Calculated properties

1. ScBiSe2Te, sheet, two layers, parallel, Te over a deeper Se: DFT (LDA) (remark: doubtful) ionization potential 6.4 eV
2. WSe2, two-dimensional structure, 2L, parallel, top-layer Se over bottom-layer W: rev-vdW-DF2 (remark: doubtful) ionization potential 5.3 eV
3. SnBiSbTe4, two-dimensional structure: optB88-vdW (remark: doubtful) ionization potential 5.4 eV
4. PtSe2, two-dimensional structure, bilayer, one layer rotated by 180°, Se over deeper-lying Se: WC (remark: doubtful) ionization potential 4.9 eV